Relaxed structures from a DFT study of these cases:
- Cu on Si's site with added H near the interface of SiO2 on Si(001)
- Cu on Si's site near the interface of SiO2 on Si(001)

They can include metastable forms and reference structures, such as a clean host or a free molecule. Learned potentials proposed many of the starting structures, and made any amorphous part.

A periodic cell (CuH7O86Si165, charge -1, net moment 1 μB), relaxed in r2SCAN:
259
Lattice="12.1738 0 0 0 12.1738 0 -0.3008 0.1299 29.8115" pbc="T T T"
O 5.979 6.07 0.098
Si 9.365 11.25 0.109
O 3.818 1.391 0.202
Si 2.47 8.95 0.406
Si 2.268 0.924 0.537
O 10.428 10.093 0.475
Si 4.492 5.553 0.641
Si 11.736 7.678 0.633
Si 7.122 10.566 0.628
Si 5.295 1.923 0.697
Si 11.916 3.911 0.73
Si 7.466 6.618 0.674
Si 9.568 3.288 0.892
O 9.882 0.313 0.998
Si 2.329 10.983 1.679
Si 3.526 7.341 1.826
Si 6.12 0.08 1.921
Si 1.125 2.435 1.945
Si 7.21 8.589 1.933
Si 10.915 9.433 1.922
Si 8.422 4.968 2.034
Si 12.11 5.869 1.983
Si 4.829 3.737 2.07
Si 9.669 1.396 2.213
Si 4.179 11.561 3.145
Si 5.333 8.01 3.244
Si 0.521 10.416 3.164
Si 2.926 3.142 3.315
Si 1.772 6.641 3.262
Si 9.047 9.092 3.329
Si 7.812 0.689 3.429
Si 11.59 1.78 3.442
Si 6.652 4.285 3.41
Si 10.256 5.555 3.387
Si 1.13 8.549 4.546
Si 3.552 1.221 4.561
Si 6 6.178 4.646
Si 4.754 9.806 4.63
Si 10.886 3.675 4.69
Si 2.371 4.917 4.726
Si 8.445 10.961 4.666
Si -0.045 12.109 4.72
Si 7.214 2.482 4.786
Si 9.659 7.344 4.762
Si 1.784 0.608 6.014
Si 5.34 1.837 6.017
Si 0.525 4.305 6.049
Si 4.208 5.528 6.044
Si 11.527 7.971 6.024
Si 2.935 9.156 5.977
Si 6.596 10.373 6.011
Si 10.263 11.555 6.043
Si 9.077 3.067 6.076
Si 7.808 6.736 6.063
Si 9.673 1.223 7.4
Si 1.145 2.45 7.367
Si 4.783 3.672 7.385
Si 8.444 4.897 7.409
Si -0.069 6.134 7.396
Si 3.57 7.352 7.384
Si 7.202 8.563 7.408
Si 10.88 9.76 7.42
Si 2.361 10.97 7.381
Si 5.99 12.202 7.379
Si 7.826 0.637 8.742
Si 11.497 1.853 8.745
Si 2.957 3.073 8.739
Si 4.177 11.579 8.745
Si 6.618 4.264 8.751
Si 10.275 5.523 8.758
Si 1.756 6.723 8.754
Si 5.392 7.937 8.774
Si 9.038 9.149 8.77
Si 0.532 10.4 8.757
Si -0.07 0.057 10.128
Si 3.558 1.243 10.1
Si 7.243 2.459 10.125
Si 10.91 3.689 10.11
Si 2.376 4.886 10.112
Si 6.002 6.078 10.123
Si 9.631 7.315 10.133
Si 1.121 8.556 10.086
Si 4.779 9.772 10.113
Si 8.434 10.995 10.113
Si 11.474 7.928 11.448
Si 2.952 9.118 11.436
Si 1.749 0.655 11.509
Si 5.393 1.841 11.45
Si 9.077 3.112 11.479
Si 0.564 4.3 11.485
Si 4.184 5.495 11.501
Si 7.816 6.677 11.515
Si 6.604 10.38 11.471
Si 10.26 11.627 11.468
Si 9.691 1.305 12.837
Si 4.822 3.642 12.848
Si 0.039 6.158 12.795
Si 3.438 7.288 12.811
Si 7.154 8.526 12.811
Si 10.832 9.767 12.773
Si 2.307 10.928 12.781
Si 5.987 12.212 12.831
Si 1.187 2.499 12.91
Si 8.48 4.88 12.938
Si 5.289 7.928 14.143
Si 8.98 9.19 14.116
Si 0.475 10.319 14.138
Si 4.135 11.498 14.128
Si 7.825 0.746 14.156
Si 11.504 1.916 14.245
Si 10.421 5.576 14.182
Cu 1.654 6.917 14.184
Si 3.09 2.96 14.299
Si 6.598 4.22 14.281
H 2.641 6.002 15.157
Si 8.351 11.057 15.422
Si -0.117 12.152 15.447
Si 5.981 6.151 15.489
Si 9.754 7.44 15.467
Si 3.591 1.043 15.62
Si 10.957 3.763 15.628
Si 0.963 8.537 15.6
Si 4.729 9.726 15.555
Si 7.168 2.389 15.753
Si 2.717 4.656 15.871
Si 7.957 6.602 16.634
Si 10.229 11.472 16.745
Si 1.773 0.076 16.835
Si 2.759 9.335 16.832
Si 6.415 10.896 16.758
Si 8.92 3.573 16.88
Si 5.539 1.031 16.989
Si 0.698 4.324 16.985
Si 11.234 8.567 16.961
O 8.311 5.078 17.132
Si 4.51 5.468 17.189
O 10.613 10.015 17.398
O 2.37 10.83 17.401
O 0.432 5.799 17.621
H 9.95 0.255 17.851
O 7.803 7.603 17.92
H 5.209 4.412 17.978
O 3.056 8.36 18.147
O 1.256 0.77 18.221
O 6.89 10.159 18.167
O 0.955 3.355 18.285
O 9.259 3.121 18.427
O 11.343 7.872 18.446
Si 4.16 7.293 18.682
Si 11.73 6.37 18.849
Si 7.021 8.682 18.819
O 10.397 5.482 19.008
O 5.519 8.119 19.029
Si 1.568 2.09 19.076
Si 4.601 1.355 19.187
O 3.186 2.202 19.237
Si 9.692 4.16 19.599
O 4.329 12.036 19.815
O 5.611 2.15 20.188
O 0.442 6.337 20.187
O 3.709 6.73 20.17
O 7.844 8.822 20.205
O 8.414 4.643 20.443
O 0.8 1.953 20.5
O 10.771 3.42 20.517
H 2.138 11.001 20.59
O 6.072 5.73 20.806
O 7.995 1.476 21.067
H 2.42 7.959 21.127
O 8.719 11.153 21.133
Si 3.465 11.396 21.05
O 10.588 0.878 21.153
Si 11.541 2.198 21.204
Si 4.709 6.365 21.409
Si 6.545 2.037 21.5
Si 7.275 4.929 21.524
Si 8.129 9.701 21.528
Si 9.103 0.451 21.648
Si 0.552 6.933 21.675
O 4.217 10.109 21.688
O 1.736 8.023 21.804
O 6.729 3.522 22.12
O 11.332 7.639 22.07
O 3.339 0.354 22.21
O 5.075 7.705 22.225
O 4.013 5.248 22.346
O 6.734 9.825 22.327
O 9.207 9.036 22.514
O 5.86 1.078 22.626
O 0.781 5.658 22.649
Si 5.245 9.268 22.594
O 11.773 2.647 22.744
O 7.779 5.843 22.768
Si 4.337 1.136 23.203
O 3.9 2.686 23.179
O 9.972 4.578 23.213
Si 10.397 8.237 23.225
O 9.013 0.551 23.266
Si 3.88 4.232 23.596
Si 10.998 3.514 23.867
Si 8.954 5.657 23.864
O 9.737 7.044 24.114
Si 1.077 5.3 24.186
O 11.29 9.153 24.228
O 4.987 9.44 24.196
O 2.459 4.496 24.307
O 11.288 0.24 24.46
Si 9.838 0.94 24.59
O 4.249 0.449 24.678
O 5.046 4.506 24.695
O 10.089 2.526 24.766
O -0.092 4.323 24.755
O 1.139 6.666 25.031
O 1.694 11.998 24.956
O 4.807 7.053 25.13
O 8.381 5.116 25.266
Si 5.436 8.508 25.447
O 7.064 8.49 25.6
Si 0.218 12.164 25.601
Si 11.18 9.383 25.836
Si 3.086 12.277 25.751
O 9.054 0.441 25.889
Si 4.946 5.624 25.864
O 9.587 9.432 26.097
O -0.243 10.757 26.3
Si 1.118 7.377 26.479
O 2.263 8.521 26.499
O 0.314 1.325 26.558
O 11.865 8.14 26.638
Si 8.071 9.263 26.617
O 2.911 1.396 26.721
Si 7.747 5.076 26.744
O 3.308 11.005 26.72
O 3.673 5.265 26.771
O 6.279 5.75 26.757
O 7.448 10.748 26.811
O 4.821 8.975 26.876
O 7.454 3.552 27.179
Si 8.272 12.091 27.18
Si 3.325 9.48 27.252
Si 1.56 1.93 27.452
O 1.753 3.551 27.609
O 1.379 6.209 27.593
O 7.267 1.034 27.754
Si 2.475 5.01 27.815
O 8.734 5.873 27.758
O 8.17 8.468 28.018
Si 7.285 2.516 28.401
O 9.322 11.722 28.352
Si 8.74 7.151 28.793
O 3.022 9.384 28.84
O 1.275 1.209 28.876
H -0.16 4.281 29.131
O 5.892 2.613 29.237
H 6.038 10.479 29.193
O 8.564 2.798 29.34
O 3.158 5.155 29.277
O 10.272 7.424 29.317
O 0.674 8.457 29.808

A periodic cell (CuH7O86Si165, charge -1, net moment 1 μB), relaxed in r2SCAN:
259
Lattice="12.1738 0 0 0 12.1738 0 -0.3008 0.1299 29.8115" pbc="T T T"
O 0.977 8.331 0.003
O 5.983 6.074 0.106
Si 9.369 11.254 0.114
O 3.824 1.392 0.211
Si 2.472 8.953 0.411
Si 2.273 0.927 0.544
O 10.433 10.099 0.482
Si 4.495 5.556 0.646
Si 11.737 7.682 0.638
Si 7.126 10.57 0.636
Si 5.301 1.926 0.704
Si 11.921 3.914 0.735
Si 7.471 6.622 0.678
Si 9.573 3.291 0.897
O 9.884 0.318 1.005
Si 2.334 10.986 1.687
Si 3.53 7.344 1.831
Si 6.125 0.084 1.931
Si 7.216 8.593 1.94
Si 10.92 9.437 1.929
Si 1.129 2.438 1.951
Si 8.427 4.973 2.039
Si 12.114 5.873 1.986
Si 4.833 3.74 2.077
Si 9.673 1.401 2.221
Si 5.337 8.013 3.25
Si 0.526 10.42 3.172
Si 4.184 11.566 3.153
Si 2.929 3.145 3.322
Si 1.776 6.645 3.267
Si 9.053 9.099 3.337
Si 7.817 0.695 3.44
Si 11.595 1.785 3.45
Si 6.657 4.291 3.414
Si 10.262 5.559 3.392
Si 3.554 1.225 4.569
Si 1.135 8.553 4.553
Si 4.761 9.81 4.636
Si 10.892 3.68 4.697
Si 2.375 4.921 4.732
Si 6.005 6.182 4.652
Si 8.455 10.968 4.678
Si -0.039 12.115 4.729
Si 7.219 2.491 4.793
Si 9.666 7.348 4.766
Si 1.787 0.614 6.026
Si 5.343 1.849 6.021
Si 4.212 5.533 6.05
Si 11.533 7.975 6.032
Si 2.94 9.161 5.982
Si 6.604 10.377 6.016
Si 9.083 3.073 6.083
Si 0.531 4.31 6.058
Si 7.817 6.738 6.067
Si 10.273 11.563 6.059
Si 6.001 0.039 7.374
Si 9.684 1.235 7.416
Si 1.149 2.458 7.381
Si 4.781 3.68 7.396
Si 8.453 4.902 7.417
Si -0.065 6.139 7.406
Si 3.574 7.358 7.389
Si 7.214 8.565 7.41
Si 10.889 9.761 7.431
Si 2.363 10.972 7.389
Si 7.831 0.643 8.746
Si 4.186 11.599 8.735
Si 11.505 1.87 8.768
Si 2.956 3.083 8.759
Si 6.624 4.266 8.753
Si 10.282 5.526 8.772
Si 1.761 6.731 8.763
Si 5.402 7.941 8.771
Si 9.046 9.15 8.778
Si 0.54 10.398 8.775
Si -0.064 0.06 10.137
Si 3.563 1.247 10.109
Si 7.244 2.462 10.13
Si 10.922 3.709 10.144
Si 2.367 4.902 10.134
Si 6.016 6.082 10.12
Si 9.638 7.317 10.146
Si 1.134 8.553 10.111
Si 4.813 9.798 10.088
Si 8.443 11 10.113
Si 3 9.156 11.409
Si 1.751 0.662 11.515
Si 5.397 1.842 11.459
Si 9.072 3.113 11.486
Si 0.574 4.33 11.545
Si 4.21 5.461 11.495
Si 7.819 6.676 11.524
Si 11.476 7.925 11.477
Si 6.616 10.391 11.473
Si 10.262 11.635 11.47
Si 9.685 1.304 12.84
Si 3.589 7.327 12.767
Si 7.156 8.533 12.809
Si 10.824 9.773 12.776
Si 2.318 10.932 12.783
Si 5.991 12.213 12.838
Si 1.203 2.498 12.927
Si 4.794 3.616 12.875
Si 8.447 4.867 12.945
Si -0.03 6.171 12.893
H 1.976 7.165 12.894
Si 8.976 9.187 14.125
Si 0.485 10.292 14.129
Si 4.137 11.512 14.136
Si 7.825 0.742 14.167
Si 11.499 1.914 14.234
Si 10.353 5.537 14.221
Si 5.337 7.943 14.211
Si 6.574 4.212 14.291
Cu 1.763 6.622 14.348
Si 3.06 2.997 14.352
Si 8.35 11.053 15.436
Si -0.113 12.147 15.425
Si 5.961 6.129 15.525
Si 9.72 7.424 15.475
Si 0.981 8.452 15.526
Si 3.587 1.052 15.629
Si 2.565 4.907 15.616
Si 4.725 9.748 15.575
Si 10.955 3.735 15.652
Si 7.158 2.383 15.761
Si 7.936 6.585 16.662
Si 10.254 11.447 16.732
Si 2.742 9.296 16.81
Si 6.418 10.899 16.779
Si 1.764 12.241 16.821
Si 8.915 3.553 16.888
Si 0.751 4.33 16.934
Si 11.261 8.516 16.925
Si 5.534 1.027 16.997
O 8.307 5.06 17.139
Si 4.337 5.491 17.089
O 10.675 9.984 17.339
O 2.288 10.779 17.346
O 0.424 5.773 17.626
H 9.989 0.204 17.864
H 4.946 4.36 17.858
O 7.803 7.584 17.951
O 1.272 0.749 18.22
O 1.014 3.346 18.231
O 3.026 8.366 18.152
O 6.887 10.144 18.178
O 9.244 3.104 18.437
O 11.354 7.852 18.422
Si 4.127 7.274 18.655
Si 11.725 6.347 18.843
Si 6.999 8.664 18.829
O 10.379 5.477 19.007
O 5.494 8.1 18.994
Si 1.581 2.087 19.054
Si 4.607 1.344 19.195
O 3.194 2.183 19.254
Si 9.68 4.153 19.599
O 4.339 12.02 19.815
O 5.62 2.137 20.192
O 0.425 6.324 20.189
O 3.701 6.716 20.155
O 7.806 8.81 20.225
O 8.405 4.637 20.446
O 0.791 1.962 20.47
O 10.761 3.417 20.517
H 2.136 11.005 20.588
O 6.068 5.73 20.804
O 10.59 0.87 21.15
O 8.002 1.478 21.081
H 2.409 7.953 21.105
O 8.707 11.147 21.128
Si 3.465 11.393 21.05
Si 11.54 2.194 21.191
Si 4.701 6.362 21.396
Si 6.549 2.035 21.508
Si 7.268 4.928 21.526
Si 8.114 9.699 21.537
Si 9.106 0.442 21.648
Si 0.545 6.931 21.67
O 4.21 10.106 21.693
O 1.731 8.02 21.787
O 6.722 3.522 22.126
O 11.328 7.643 22.07
O 3.343 0.354 22.208
O 5.066 7.703 22.215
O 4.01 5.247 22.341
O 6.726 9.828 22.347
O 9.2 9.036 22.516
O 5.863 1.077 22.635
Si 5.235 9.263 22.598
O 11.777 2.643 22.732
O 0.779 5.662 22.651
O 7.775 5.84 22.771
Si 4.338 1.135 23.205
O 3.899 2.684 23.18
O 9.974 4.578 23.209
Si 10.392 8.237 23.225
O 9.02 0.529 23.268
Si 3.88 4.231 23.592
Si 11 3.509 23.855
Si 8.954 5.653 23.862
O 9.734 7.043 24.113
Si 1.077 5.297 24.186
O 11.286 9.152 24.23
O 4.974 9.431 24.2
O 2.461 4.498 24.307
O 11.293 0.237 24.465
Si 9.841 0.934 24.589
O 4.249 0.449 24.68
O -0.09 4.314 24.749
O 5.047 4.505 24.692
O 10.088 2.522 24.752
O 1.137 6.661 25.037
O 1.696 11.995 24.962
O 4.806 7.049 25.134
O 8.387 5.112 25.268
Si 5.432 8.505 25.451
O 7.06 8.493 25.604
Si 0.22 12.16 25.608
Si 11.178 9.38 25.838
Si 3.089 12.275 25.755
O 9.059 0.443 25.893
Si 4.947 5.618 25.864
O 9.586 9.43 26.102
O -0.243 10.753 26.305
Si 1.117 7.375 26.483
O 2.26 8.521 26.505
O 0.316 1.32 26.566
O 11.864 8.137 26.641
Si 8.069 9.265 26.62
O 2.913 1.394 26.727
Si 7.751 5.076 26.745
O 3.311 11.004 26.725
O 3.677 5.258 26.775
O 6.282 5.746 26.756
O 7.45 10.751 26.817
O 4.819 8.971 26.882
O 7.461 3.553 27.185
Si 8.277 12.093 27.183
Si 3.324 9.479 27.256
Si 1.563 1.928 27.457
O 1.755 3.549 27.617
O 1.383 6.208 27.598
O 7.272 1.036 27.761
Si 2.478 5.008 27.819
O 8.736 5.877 27.759
O 8.167 8.47 28.023
Si 7.29 2.518 28.407
O 9.326 11.725 28.357
Si 8.741 7.154 28.794
O 3.023 9.386 28.845
O 1.28 1.208 28.883
H -0.156 4.282 29.136
O 5.898 2.615 29.244
H 6.039 10.484 29.202
O 8.569 2.8 29.348
O 3.162 5.156 29.282
O 10.272 7.429 29.323

A periodic cell (CuH7O86Si165), relaxed in r2SCAN:
259
Lattice="12.1738 0 0 0 12.1738 0 -0.3008 0.1299 29.8115" pbc="T T T"
O 0.976 8.328 0
O 5.98 6.073 0.1
Si 9.368 11.251 0.106
O 3.819 1.392 0.206
Si 2.471 8.952 0.403
Si 2.269 0.926 0.533
O 10.426 10.089 0.473
Si 4.492 5.555 0.638
Si 11.737 7.678 0.63
Si 7.123 10.567 0.624
Si 5.297 1.925 0.694
Si 11.916 3.913 0.725
Si 7.469 6.619 0.669
Si 9.569 3.287 0.887
O 9.888 0.307 1.004
Si 2.33 10.985 1.677
Si 3.528 7.343 1.824
Si 6.121 0.082 1.917
Si 1.125 2.438 1.941
Si 7.212 8.591 1.929
Si 10.915 9.432 1.919
Si 8.423 4.968 2.03
Si 12.112 5.87 1.981
Si 4.831 3.739 2.068
Si 9.67 1.397 2.21
Si 4.181 11.563 3.14
Si 5.335 8.012 3.24
Si 0.521 10.418 3.158
Si 2.927 3.144 3.309
Si 1.773 6.643 3.258
Si 9.048 9.096 3.328
Si 7.812 0.692 3.425
Si 11.591 1.784 3.439
Si 6.654 4.287 3.407
Si 10.256 5.557 3.383
Si 1.131 8.552 4.54
Si 3.553 1.224 4.553
Si 6.002 6.18 4.641
Si 4.758 9.809 4.625
Si 10.887 3.678 4.685
Si 2.372 4.919 4.721
Si 8.446 10.967 4.665
Si -0.045 12.111 4.714
Si 7.216 2.483 4.783
Si 9.659 7.346 4.757
Si 1.785 0.611 6.003
Si 5.341 1.837 6.01
Si 0.526 4.307 6.042
Si 4.211 5.528 6.037
Si 11.527 7.976 6.018
Si 2.936 9.159 5.97
Si 6.598 10.376 6.008
Si 10.263 11.564 6.041
Si 9.08 3.069 6.072
Si 7.81 6.738 6.06
Si 9.677 1.232 7.404
Si 1.145 2.45 7.356
Si 4.787 3.672 7.376
Si 8.448 4.899 7.403
Si -0.069 6.138 7.387
Si 3.574 7.353 7.374
Si 7.205 8.566 7.404
Si 10.878 9.766 7.411
Si 2.362 10.975 7.37
Si 5.99 12.204 7.377
Si 7.825 0.641 8.74
Si 11.505 1.865 8.748
Si 2.962 3.062 8.722
Si 6.624 4.259 8.742
Si 1.758 6.725 8.742
Si 0.529 10.416 8.74
Si 4.173 11.579 8.741
Si 10.279 5.529 8.754
Si 5.393 7.937 8.768
Si 9.039 9.157 8.767
Si -0.072 0.063 10.126
Si 3.56 1.242 10.098
Si 7.25 2.464 10.125
Si 10.919 3.707 10.116
Si 2.385 4.879 10.085
Si 6.018 6.077 10.107
Si 9.626 7.318 10.128
Si 1.117 8.569 10.055
Si 4.777 9.77 10.108
Si 8.427 10.998 10.11
Si 5.4 1.836 11.446
Si 11.474 7.965 11.43
Si 2.93 9.125 11.423
Si 1.749 0.658 11.507
Si 9.089 3.119 11.48
Si 0.598 4.309 11.49
Si 4.204 5.454 11.471
Si 7.817 6.679 11.521
Si 6.592 10.38 11.472
Si 10.25 11.641 11.46
Si 3.425 7.247 12.735
Si 9.691 1.311 12.839
Si 0.069 6.206 12.764
Si 7.109 8.517 12.808
Si 10.798 9.78 12.766
Si 2.291 10.927 12.785
Si 5.982 12.211 12.832
Si 1.199 2.501 12.918
Si 4.846 3.632 12.854
Si 8.518 4.892 12.936
Si 8.945 9.186 14.118
Si 0.441 10.332 14.135
Si 4.124 11.497 14.126
Si 7.823 0.746 14.156
Si 11.505 1.924 14.246
Si 10.472 5.603 14.21
Cu 1.685 6.95 14.201
Si 5.237 7.899 14.166
Si 3.106 2.955 14.308
Si 6.629 4.218 14.288
H 2.643 5.983 15.173
Si 8.337 11.055 15.422
Si 5.978 6.135 15.496
Si 9.746 7.452 15.47
Si -0.134 12.161 15.46
Si 3.588 1.03 15.632
Si 10.966 3.765 15.639
Si 0.905 8.541 15.592
Si 4.714 9.726 15.555
Si 7.173 2.381 15.761
Si 2.738 4.642 15.895
Si 7.952 6.602 16.646
Si 2.751 9.306 16.826
Si 6.407 10.896 16.765
Si 10.207 11.481 16.756
Si 1.76 12.238 16.843
Si 8.921 3.572 16.889
Si 5.535 1.028 17.001
Si 0.703 4.326 17.001
Si 11.204 8.577 16.992
O 8.306 5.077 17.127
Si 4.529 5.449 17.214
O 10.6 10.029 17.419
O 2.316 10.788 17.38
O 0.439 5.804 17.628
H 9.917 0.269 17.853
O 7.799 7.606 17.923
H 5.226 4.381 17.988
O 3.042 8.32 18.124
O 1.266 0.757 18.233
O 6.889 10.159 18.165
O 0.964 3.343 18.283
O 9.263 3.121 18.428
O 11.335 7.869 18.458
Si 4.159 7.279 18.693
Si 7.015 8.685 18.828
Si 11.734 6.366 18.862
O 10.402 5.473 18.999
O 5.508 8.128 19.012
Si 1.573 2.082 19.088
Si 4.6 1.347 19.203
O 3.19 2.202 19.236
Si 9.695 4.157 19.607
O 4.316 12.025 19.809
O 5.616 2.139 20.191
O 0.447 6.339 20.193
O 3.71 6.728 20.178
O 7.837 8.823 20.209
O 8.415 4.647 20.439
O 0.802 1.95 20.506
O 10.779 3.417 20.516
H 2.132 10.998 20.602
O 6.072 5.73 20.804
O 8 1.476 21.066
H 2.426 7.961 21.148
O 8.719 11.152 21.129
Si 3.461 11.39 21.06
O 10.59 0.875 21.151
Si 11.542 2.194 21.213
Si 4.713 6.361 21.42
Si 6.552 2.034 21.506
Si 7.277 4.93 21.526
Si 8.128 9.704 21.536
Si 9.106 0.449 21.651
Si 0.553 6.934 21.687
O 4.217 10.103 21.688
O 1.731 8.03 21.812
O 6.732 3.522 22.117
O 11.328 7.636 22.07
O 3.347 0.356 22.209
O 5.079 7.705 22.225
O 6.732 9.829 22.33
O 4.015 5.245 22.352
O 9.207 9.035 22.514
O 5.866 1.076 22.631
Si 5.245 9.268 22.601
O 11.773 2.647 22.748
O 0.785 5.656 22.653
O 7.781 5.846 22.765
Si 4.342 1.135 23.21
O 3.907 2.685 23.18
O 9.972 4.578 23.213
Si 10.397 8.236 23.229
O 9.014 0.549 23.266
Si 3.881 4.228 23.604
Si 10.995 3.514 23.872
Si 8.954 5.657 23.865
O 9.736 7.045 24.116
Si 1.078 5.297 24.192
O 11.293 9.152 24.227
O 4.986 9.44 24.2
O 2.458 4.49 24.311
O 11.288 0.241 24.46
Si 9.838 0.939 24.592
O 4.252 0.447 24.681
O 5.048 4.505 24.701
O 10.085 2.526 24.767
O -0.094 4.323 24.758
O 1.142 6.665 25.034
O 1.696 11.999 24.955
O 4.811 7.052 25.131
O 8.377 5.116 25.265
Si 5.438 8.507 25.451
O 7.065 8.49 25.6
Si 0.219 12.165 25.6
Si 11.182 9.384 25.836
Si 3.087 12.276 25.754
O 9.051 0.44 25.889
Si 4.947 5.624 25.869
O 9.588 9.434 26.095
O -0.241 10.758 26.299
Si 1.118 7.378 26.482
O 2.264 8.521 26.502
O 0.315 1.326 26.557
O 11.865 8.141 26.639
Si 8.073 9.263 26.616
O 2.912 1.397 26.723
Si 7.747 5.074 26.744
O 3.309 11.005 26.723
O 3.672 5.268 26.774
O 6.28 5.75 26.764
O 7.448 10.746 26.816
O 4.822 8.974 26.88
O 7.456 3.55 27.177
Si 8.271 12.091 27.18
Si 3.326 9.48 27.252
Si 1.56 1.932 27.449
O 1.753 3.552 27.612
O 1.378 6.211 27.597
O 7.264 1.031 27.757
Si 2.473 5.011 27.816
O 8.737 5.869 27.758
O 8.174 8.467 28.017
Si 7.284 2.515 28.398
O 9.324 11.727 28.352
Si 8.744 7.149 28.787
O 3.025 9.386 28.843
O 1.275 1.211 28.875
H -0.158 4.285 29.128
O 5.893 2.617 29.237
H 6.035 10.479 29.193
O 8.563 2.795 29.34
O 3.157 5.156 29.28
O 10.274 7.42 29.318
